PET-OMat-S (machine-learned potential) gives CoCu<sub>2</sub>Sn<sub>4</sub> in C2/m a wavenumber of the lowest-lying optical phonon at the Brillouin zone centre (negative if imaginary) of 76.29 1/cm.
HSE predicts that HfMg<sub>2</sub>Pb in P4/mmm has a θ<sub>D</sub>^el of 272.1 K.
mBEEF predicts that Co<sub>8</sub>Cu<sub>2</sub>GaIn<sub>5</sub> in I4/mmm has a DOS within ~0.4 eV of E<sub>F</sub> of 0.686 states/eV per atom, a DOS spin polarization near E<sub>F</sub> of -49.78 % and a maximum site-projected spin moment of 1.780 μ_B.
rev-vdW-DF2 gives Se<sub>3</sub>Ti in Cmcm ((010) biaxial strain, ε<sub>∥</sub> = +2.4%, ε<sub>⊥</sub> = 0) a DOS within ~0.2 eV of E<sub>F</sub> of 0.163 states/eV per atom, a strain energy of 6.982 meV/atom and an avg. in-plane stress (+ = tension) of 2.326 GPa.
HSE gives C<sub>2</sub>Ga<sub>2</sub>Nb<sub>5</sub>Ti in Amm2 a DOS within ~0.2 eV of E<sub>F</sub> of 0.363 states/eV per atom.
GGA-PBEsol predicts that CuIr<sub>4</sub>Ti in F-43m has a polycrystalline Poisson's ratio ν (Hill average) of 0.376, a speed of sound (longitudinal, polycrystalline) of 4.724 km s⁻¹, a transverse elastic wave velocity in the polycrystal of 2.103 km s⁻¹ and a θ<sub>D</sub>^el of 284.4 K.
mBJ predicts that Al<sub>2</sub>BaO<sub>4</sub> in P6<sub>3</sub>22 ((0001) biaxial strain, ε<sub>∥</sub> = +2.4%, ε<sub>⊥</sub> = 0) (remark: doubtful) has a m<sub>h</sub>* (harmonic average over directions) of 3.284 m0.
When S2Ta (phase not stated) is measured, the formation enthalpy is -354 kJ/mol (298.15 K). SevenNet-l3i5 (machine-learned potential) predicts that S<sub>2</sub>Ta in R-3m (remark: doubtful: it includes the strain energy of another functional's geometry) has a formation energy per atom of -1.02 eV per atom.
HISS gives Fe<sub>2</sub>Ni<sub>3</sub>Pd<sub>3</sub> in Pmmm a magnetic moment per atom of 1.26 μ_B/atom.
DD-RSH-CAM gives RbNiO6I in P312 (at 6 GPa) a strong-absorption edge at α = 10 × 10⁴ cm⁻¹ of 5.062 eV, a reflectivity at 589 nm of 10.56 %, a refractive index at a wavelength of 589 nm of 1.963, an optical extinction coefficient at a wavelength of 589 nm of 0.000, a refractive index at a wavelength of 193 nm of 1.462 and an optical extinction coefficient at a wavelength of 193 nm of 1.256.
DFT-LDA gives SrAu2Zn2 in P4/nmm (remark: doubtful: it relaxed to a cell whose proportions differ from the given one's by over 8%) an average volume per atom of 20.1 Å^3/atom.
DFT-LDA predicts that Ag<sub>2</sub>CuO in C2/m (remark: doubtful: it includes the strain energy of another functional's geometry) has a formation energy per atom of -0.16 eV per atom.
SOGGA predicts that Ni<sub>7</sub>Si in Fm-3m ([111] axis strained uniaxially by +2.4%) has an average volume per atom of 10.4 Å^3/atom.
HSE12s predicts that AsCd<sub>2</sub>Cu<sub>3</sub>O<sub>6</sub> in C2/m has a theoretical E<sub>g</sub> of 1.71 eV.
SevenNet-0 (machine-learned potential) predicts that C<sub>6</sub>GePb<sub>6</sub>Sn in R3m has a formation energy per atom of 1.28 eV per atom.
GGA-PBEsol predicts that CrPd<sub>6</sub>Rh in P4/mmm (remark: doubtful) has a unit-cell parameter a of 5.433 Å, a cell length c of 3.869 Å, a mass density of 11.54 g cm⁻³ and an average nearest-neighbor distance of 2.704 Å.
GGA-PBEsol predicts that Cr<sub>3</sub>Sb<sub>2</sub>V<sub>3</sub> in R32 (P = 20 GPa) has a theoretical E<sub>g</sub> of 0.00 eV.
r²SCAN+SOC predicts that Mo<sub>4</sub>Ti<sub>3</sub> in I4/mmm has a DOS within ~0.2 eV of E<sub>F</sub> of 0.998 states/eV per atom.
GGA-PBEsol predicts that Hg<sub>3</sub>PbSe<sub>3</sub>Te in Cm has a mean distance between the lead site and the 4 closest atoms of 2.977 Å.
HSE gives ilmenite-type LiNbO<sub>3</sub> (+1.8% [1-100]/[0001] shear strain) an average nearest-neighbor distance of 1.927 Å, a shortest Nb nearest-neighbour distance of 1.873 Å and a longest Nb–neighbour distance in the first coordination sphere of 2.121 Å.
PBE0 gives BaP<sub>10</sub>Si<sub>7</sub> in P1 a theoretical minimum direct band gap of 2.148 eV.
SevenNet-l3i5 (machine-learned potential) gives AcBi<sub>2</sub>Li<sub>3</sub> in P-3m1 a bulk elastic modulus of 36 GPa.
r²SCAN gives InK<sub>2</sub> in P6/mmm a theoretical E<sub>g</sub> of 0.00 eV.
DFT-LDA gives CaO<sub>4</sub>SnZn<sub>2</sub> in Imm2 (remark: doubtful: it includes the strain energy of another functional's geometry) a formation energy per atom of -1.81 eV per atom.